Calculated properties

Crystal  Symmetry  Case  Functional  Remark  Magnetic moment per atom [μB per atom]
Al3Ag3Co  R3m  -  v2-sregTM  -  0.22
Cr2TaNbC4  P2/m  -  DFT-PBEsol  -  0.38
TiTa2HfO8  P2/m  at 2.5 GPa  DFT-PBEsol  -  0.11
EuNiSi3  I4mm  -  DFT-PBEsol  -  1.32
MnLi2Cl4  I-42m  +0.8% biaxial strain in the (001) plane  DFT-PBEsol  -  0.71
SnMoS2Te2  P-3m1  on the lattice of ZrSnS2Te2  DFT-HSE06  -  0.37
VZn2Se4  I-4  -  PBEsol+SOC  -  0.14
CdMnSrP  P4/nmm  -  DFT-PBEsol  -  0.33
MnPtCo3Ni3  Amm2  +1.5% biaxial strain in the (010) plane  DFT-r2SCAN  -  1.46
Fe7Pt2Co5  P4/mmm  at 12 GPa  DFT-r2SCAN  -  2.12
Fe2NbTiTa4  P4/mmm  -  DFT-PBEsol  -  0.08
HoSCl  Pmmn  -  r2SCAN-L  -  1.33
CuNiCo5  I4mm  -  DFT-r2SCAN  -  1.42
Cu2PdK2Cl8  C2/m  -  DFT-PBEsol  -  0.15
Ta2WVTe8  P3m1  -  rev-vdW-DF2  doubtful  0.07
CrV2TiN4  Imma  Imma order with 46% unlike pairs  DFT-PBEsol  -  0.29
Ag2Pt4MoTi  P-4m2  -  DFT-HSE06  -  0.52
Mn4Co5  I4/mmm  +3.6% uniaxial strain along [100]  DFT-PBEsol  -  1.93
V2Ti2SSe7  P3m1  on the lattice of Ti2Mo2SSe7  r2SCAN+D3(BJ)  -  0.16
Mn4CoNi3  Fmm2  -  DFT-PBEsol  -  0.00
Fe10CoPt  P-1  -  DFT (LDA)  -  2.35
VSeS  Pm  spins ferromagnetic  v2-sregTM  -  0.26
Cr3K2CsTe6  C2/m  spins alternating (100) planes  DFT-HSE06  -  0.00
C14H24CoN2O15P4  C2/c  -  rVV10  -  0.05